DFT results

HSE06 predicts that C_i near the SiO<sub>2</sub>/4H-SiC(11-20) interface (depth 0.7 Å in 4H-SiC (interface 2), coordination 1C+3Si for q = +2, 1C+3Si for q = -2) (remark: one site in one model; not converged with the cell's size; its depth differs with its charge; this method missed its lab check) has a Fermi level above the 4H-SiC VBM at which charge states +2 and +1 have equal formation energy of 0.27 eV, an E<sub>C</sub> − ε(+2/+1) of 4H-SiC of 2.87 eV, an E<sub>t</sub> − E<sub>v</sub> (+2/+1), a-SiO<sub>2</sub> of 2.38 eV and a trap depth below the conduction band of amorphous SiO<sub>2</sub>, +2/+1 transition of 5.10 eV.